First-principles data

[LDA] Ti3NSe in No. 63, substitutional tellurium impurity at the selenium site, 1-in-6 replacement (remark: doubtful: it includes the strain energy of another functional's geometry): ΔE_sub = 1.66 eV
[MACE-MPA-0 (machine-learned potential)] Pb7S3Se3Te in No. 8, substitutional tin impurity at the lead site (site 2 of 7), 1-in-21 replacement: ΔE_sub = 0.30 eV
[MACE-MPA-0 (machine-learned potential)] Ba2Au in No. 164, substitutional silver impurity at the gold site, 1-in-9 replacement: ΔE_sub = 1.11 eV
[r²SCAN+SOC] D019 trititanium aluminide, substitutional rhodium impurity at the aluminum site, 1-in-6 replacement: ΔE_sub = 0.52 eV
[r²SCAN] cubic titanium(IV) sulfide in No. 227, substitutional hafnium impurity at the titanium site, 1-in-16 replacement: ΔE_sub = -0.80 eV
[r²SCAN] A15 Nb3Sn in Pm-3n, Be substituting for Sn, 1 in 8: ΔE_sub = 1.59 eV
[r²SCAN] Ti3Ge in No. 139, substitutional aluminum impurity at the germanium site, 1-in-9 replacement: ΔE_sub = 0.56 eV
[PBEsol] HfRhPtAl in I-4m2, Sc substituting for Hf, 1 in 8: ΔE_sub = -0.40 eV